YLaNi4Ga2 (P-6m2) by PBEsol → elastic tensor component C33 112.5 GPa, elastic tensor component C44 26.18 GPa, isotropic Poisson ratio (VRH) 0.322, longitudinal sound velocity vl (polycrystalline) 4.428 km s⁻¹, S-wave velocity of the polycrystalline material 2.270 km s⁻¹, θD from the mean sound velocity 295.8 K
HfTiInN (P-3m1) by PBEsol → elastic tensor component C33 269.4 GPa, elastic tensor component C44 99.81 GPa, isotropic Poisson ratio (VRH) 0.233, longitudinal sound velocity vl (polycrystalline) 5.424 km s⁻¹, S-wave velocity of the polycrystalline material 3.201 km s⁻¹, θD from the mean sound velocity 425.6 K
NbV2C2 (R-3m) by PBEsol → elastic tensor component C33 434.5 GPa, elastic tensor component C44 102.5 GPa, isotropic Poisson ratio (VRH) 0.265, longitudinal sound velocity vl (polycrystalline) 8.038 km s⁻¹, S-wave velocity of the polycrystalline material 4.543 km s⁻¹, θD from the mean sound velocity 678.4 K
BaGa2PbO6 (R-3) by PBEsol → elastic tensor component C33 151.3 GPa, elastic tensor component C44 23.99 GPa, isotropic Poisson ratio (VRH) 0.309, longitudinal sound velocity vl (polycrystalline) 4.986 km s⁻¹, S-wave velocity of the polycrystalline material 2.619 km s⁻¹, θD from the mean sound velocity 349.9 K
Zr3C2Si (P6_3/mmc) by PBEsol → elastic tensor component C33 316.7 GPa, elastic tensor component C44 141.8 GPa, isotropic Poisson ratio (VRH) 0.216, longitudinal sound velocity vl (polycrystalline) 7.546 km s⁻¹, S-wave velocity of the polycrystalline material 4.541 km s⁻¹, θD from the mean sound velocity 608.6 K
TaTiSi (I4/mmm) by PBEsol → elastic tensor component C33 363.3 GPa, elastic tensor component C44 101.3 GPa, isotropic Poisson ratio (VRH) 0.292, longitudinal sound velocity vl (polycrystalline) 5.742 km s⁻¹, S-wave velocity of the polycrystalline material 3.113 km s⁻¹, θD from the mean sound velocity 416.7 K
Nb2PbC (P6_3/mmc) by HSE12 → elastic tensor component C33 245.7 GPa, elastic tensor component C44 91.80 GPa, isotropic Poisson ratio (VRH) 0.303, longitudinal sound velocity vl (polycrystalline) 5.138 km s⁻¹, S-wave velocity of the polycrystalline material 2.729 km s⁻¹, θD from the mean sound velocity 358.8 K
Zr2S2SeTe (P3m1) by rVV10 → elastic tensor component C33 41.69 GPa, elastic tensor component C44 9.87 GPa, isotropic Poisson ratio (VRH) 0.256